formula & symmetry & system & theory & remark & result \\
\hline
gas-phase oxidative addition of SiH$_{2}$Cl$_{2}$ to Rh(Me-amd)(CO)$_{2}$, giving Rh(Me-amd)(SiH$_{2}$Cl)Cl(CO)$_{2}$ & - & Me-amd: N,N'-dimethylacetamidinate & ωB97M-V//ωB97X-D3(BJ) & this method missed its lab check on activation energies; a lower saddle may exist & activation enthalpy at 298 K relative to the separated reactants on the singlet surface 75.8 kJ/mol \\
(110) surface of copper, initially bare, with 2.8 nitrogen atoms added per square nanometer & - & recoil ejection of N from the surface, kick along the outward normal to the N atom, which has 4 N-Cu bonds to the surface and lies 0.02 Å below the highest atom, 0.72 nm² cell at 0 K & RPBE on r2SCAN geometries & the same calculation in r2SCAN missed its lab check on differences between elements' cohesive energies & E$_{removal}$ (neutral N to infinite separation, unrelaxed) 4.20 eV \\
cubic yttrium oxide & - & Ca-Hf pair (CaY–HfY), charge +1, spin 1/2, on the Y site with 6 O at a mean 2.28 Å and the Y site with 6 O at a mean 2.28 Å, about C1 symmetry, nucleus: O with 4 Y at 2.22 to 2.37 Å, 2.99 Å from the atom with the most spin & r2SCAN on HSE06 geometries & in a test radical the isotropic part was over 25% off the all-electron value & isotropic ¹⁷O hyperfine constant A$_{iso}$ -10.1 MHz; ¹⁷O dipolar hyperfine coupling T (A∥ = a$_{iso}$ + 2T) -10.7 MHz \\
rutile germanium dioxide & - & Hg at the Ge position (HgGe), charge +1, spin 1/2, about D2h symmetry, nucleus: O with 2 Ge at 1.87 to 1.94 Å and 1 Hg at 2.00 Å, 2.0 Å from the atom with the most spin, mean of 4 alike & HSE06 & - & ¹⁷O HFC principal value A$_{ii}$ (lowest in magnitude) -2.94 MHz; ¹⁷O HFC principal value A$_{ii}$ (second largest in magnitude) -3.23 MHz; ¹⁷O HFC principal value A$_{ii}$ (greatest in magnitude) -28.9 MHz; core-polarization contribution to the ¹⁷O isotropic hyperfine coupling constant 6.78 MHz \\
La atom occupying an W site in amorphous WN & - & mean over sites & r2SCAN & not checked against measurements; a learned potential made the glass; only 1 site gave a value; sites were chosen for an easy hop of the host's atom & binding energy of the solute–V_W pair at neighbouring sites (positive = bound) 0.12 eV \\
gaseous Ni(allyl)(hfac)⁺ & - & doublet, rearranged, cation of: (allyl)(hexafluoroacetylacetonato)nickel & ωB97X-D3(BJ) & - & Ni partial atomic charge (Hirshfeld) 0.30 e; Hirshfeld spin on Ni 0.97 \\
O$_{2}$(ads) on Rh(100) & - & - & detailed balance with unit sticking on rev-vdW-DF2 & this method missed its lab check on binding energies & log10(k$_{des}$/s⁻¹) at 200 °C -3.6; log10(k$_{des}$/s⁻¹) at 300 °C -0.2; log10(k$_{des}$/s⁻¹) at 400 °C 2.2 \\
amorphous InGaZnO_x (In/Ga/Zn molar ratio 4/2/3) & - & O atom (of those within 4 Å) whose 1s level changes most at an O vacancy (charge 0) & r2SCAN with half a core hole & such values missed their lab check; a learned potential made the glass; some sites may ionize in a larger cell; some sites include a lasting rearrangement of the glass & O K-edge XAS onset energy averaged over the 4 sites coordinated by 1 In, 1 Ga and 1 Zn (at a cross section of 0.25 Mb, broadened by 1 eV, aligned to the experimental ZnO peak) 531.48 eV; normalized first moment of the O K-edge absorption spectrum over 528–548 eV (1 eV broadening, calibrated to the measured ZnO peak, 23-site average) 538.60 eV; centre of gravity of the oxygen K-edge X-ray absorption from 528 to 548 eV, with 1 eV broadening and the energy scale set by the measured ZnO peak, smallest of 23 site values 538.02 eV; highest of 23 site-resolved oxygen K-edge absorption centroids (taken from 528 to 548 eV, spectra broadened by 1 eV and calibrated to the experimental ZnO peak) 539.15 eV; site-to-site variation (1σ) in the O K-edge XAS centroid energy across 23 sites 0.31 eV; site-averaged O K-edge XANES centroid for O coordinated by 2 In + 1 Ga + 1 Zn (3 sites, range 528–548 eV, broadening 1 eV, aligned to the experimental ZnO peak) 538.69 eV \\
monoclinic hafnium oxide & P2$_{1}$/c, No. 14 & Sc-vacancy pair (ScHf–VO), charge +2, spin 1/2, on the O site with 3 Hf at a mean 2.08 Å, about C1 symmetry, nucleus: Hf with 7 O at 2.03 to 2.23 Å, 2.19 Å from the atom with the most spin & HSE06 & the isotropic part lacks core polarization & ¹⁷⁷Hf A-tensor eigenvalue of smallest magnitude -11.8 MHz; ¹⁷⁷Hf HFC principal value A$_{ii}$ (second largest in magnitude) -12.5 MHz; hafnium-177 hyperfine interaction tensor eigenvalue farthest from zero -13.3 MHz \\
CH$_{3}$CCHCCH$_{2}$* → CH$_{2}$CCHCCH$_{2}$* + H* on Al/Cu-terminated η2-CuAl(001) (axes b < c < a) & - & - & harmonic transition-state theory on optB88-vdW//rev-vdW-DF2 & the same calculation in rev-vdW-DF2 missed its lab check on barriers & 200 °C forward rate constant, log10(k/s⁻¹) 1.3; 300 °C forward rate constant, log10(k/s⁻¹) 3.2; 400 °C forward rate constant, log10(k/s⁻¹) 4.6; log₁₀(k_−1/s⁻¹), reverse step, per site with θ = 1 for each reacting adsorbate, T = 300 °C 5.1 \\
hafnium silicate & I4$_{1}$/amd, No. 141 & Y-H pair (Y$_{Hf}$–H$_{i}$), charge +1, spin 1/2, about C1 symmetry, nucleus: O with 1 Si at 1.60 Å and 2 Hf at 2.12 to 2.26 Å, 2.63 Å from the atom with the most spin & HSE06 & the sign means little, as η is near 1 & ¹⁷O quadrupolar coupling constant C$_{Q}$ -2.44 MHz; asymmetry parameter η 0.90 \\
antipolar orthorhombic (Pbca) HfO2 with Mg on 6.25% of the cation sites and W on 6.25% of the cation sites & - & stress-free, one quasi-random Hf28Mg2W2O64 cell & r2SCAN+rVV10 & - & volume per cation site 32.54 Å3 \\
bare Ni(111) & - & ordered monolayer of the thiol C11H25NS (R-SH → RS* + ½ H2, R = 11-aminoundecyl), 4.81 molecules per nm², 1 per cell & rev-vdW-DF2 & this kind of calculation missed its lab check; such changes were mostly too negative & work function shift ΔΦ on coating -2.39 eV \\
β-ZrF$_{4}$(100) plus one ZrF$_{4}$ formula unit & - & reaction Zr* + 4 F* + 2 SiBr4(g) → ZrF2Br2(g) + 2 SiFBr3(g) at the added Zr atom (originally bonded to 6 F), 1.54 nm² cell & rev-vdW-DF2//r2SCAN+rVV10 & r2SCAN+rVV10 missed its lab check on which materials etch & overall reaction energy, normalised to the number of atoms removed 0.83 eV \\
GaN(0001), with OH on three in four of the top Ga atoms and H$_{2}$O on the rest & - & reaction O-H* + Si2Cl6 → O-Si(SiCl3)Cl2* + HCl (first ligand exchange; SiCl3 = trichlorosilyl), 1.05 nm² cell & ωB97M-V//r2SCAN+rVV10 & not checked against measurements; a more strongly bound state lies off this path; other bonds change too; the polar slab has an unscreened field & energy of adsorption before reaction, with negative values for bound states -0.50 eV \\
molybdenum & Im$\bar{3}$m, No. 229 & random substitution of molybdenum by indium, 12.0 per 100 lattice sites & LDA on PBEsol geometries & - & DOS at E$_{F}$ 0.61 states/(eV atom) \\
α-cristobalite SiO$_{2}$(101) slab terminated by 4.9 single Si–OH groups per nm² of surface & - & etch step (*O)3SiBr + HF(g) → (*O)2SiBrF + *OH (HF breaking the Si-O back bond), 1.63 nm² cell & RPBE//r2SCAN+rVV10 & r2SCAN+rVV10 missed its lab check on barriers & reverse barrier 0.06 eV \\
(111) surface of germanium with every outermost atom terminated by a single hydrogen atom & - & etch step (*Ge)3GeH + NF2(g) → (*Ge)3Ge• + NHF2(g) (NF2• taking H), 1.25 nm² cell & rev-vdW-DF2//r2SCAN+rVV10 & not checked against measurements & energy change on adsorption of the intact reactant (negative if bound) -0.10 eV; overall reaction energy (isolated reactants to isolated products) -0.25 eV; ΔE (separated reactants → adsorbed products) -0.45 eV; desorption energy of the gas-phase product 0.20 eV \\
hydroxylated bixbyite In$_{2}$O$_{3}$(111) with 3.4 bridging OH/nm² & - & reaction O-H* + GaMe3 → O-GaMe2* + CH4 (first ligand exchange), 1.78 nm² cell & transition-state theory on r2SCAN+rVV10 & this method missed its lab check on barriers; a higher saddle may lie on the way & log10(k/s⁻¹) from the adsorbed state at 100 °C 1.6; log10(k/s⁻¹) from the adsorbed state at 200 °C 4.0; log10(k/s⁻¹) from the adsorbed state at 300 °C 5.6; log10(k/s⁻¹) from the adsorbed state at 400 °C 6.7 \\
cubic indium phosphide & F$\bar{4}$3m, No. 216 & C-Si pair (CP–SiIn), charge 0, C3v symmetry, atom: the defect's C, with 1 Si and 3 In as neighbours & r2SCAN & further local modes may be missing & on-site IFC along the stiffest principal axis (rest of the lattice fixed) 16.0 eV/Å²; on-site force constant along the intermediate principal axis (all other atoms fixed) 9.25 eV/Å²; on-site force constant along the softest direction (all other atoms fixed) 9.23 eV/Å² \\
amorphous In-Ga-O with In:Ga = 2:1 & - & Ga atom (bonded to 5 O at 1.86 to 2.06 Å), defect-free, quenched sample 3 & r2SCAN with semicore states & such values missed their lab check; a learned potential made the glass & NQCC C_Q for Ga-71 27.8 MHz \\
bare wurtzite ZnO(10-10) & - & ordered monolayer of C6H6O (R-OH → RO* + H*, R = phenyl, H* on a surface anion) & optB88-vdW on rev-vdW-DF2 geometries & not checked against measurements; a small difference, which magnifies errors & ΔE per added molecule (2.39 → 2.98 molecules/nm², ΔE < 0 favorable) -2.5 eV; ΔE per added molecule (2.98 → 3.98 molecules/nm², ΔE < 0 favorable) -1.0 eV \\
cobalt & Fm$\bar{3}$m, No. 225 & in shear on (111) along [11-2], other stresses relaxed & r2SCAN & past the first instability in PBEsol & τ$_{true}$(γ = 10.5%) 4.69 GPa; τ$_{true}$(γ = 12.2%) 4.60 GPa; τ$_{true}$(γ = 14%) 2.86 GPa \\
hydrogen-terminated silicon (100)-(2×1) with one hydrogen atom at each end of every dimer & - & band of the bend of CH bonded to two C (mixed with the C-C stretch of CH bonded to two C; the 2nd highest in wavenumber of 9 such; one mode per cell) at the reacting site after the step Si-H* + SiPh(OMe)3 → Si-SiPh(OMe)2* + MeOH, 1.2 nm² cell & PBEsol & not checked against measurements; the product may have lower forms & infrared intensity I$_{⊥}$ (per cell, field perpendicular to the surface plane) 2.1 km/mol \\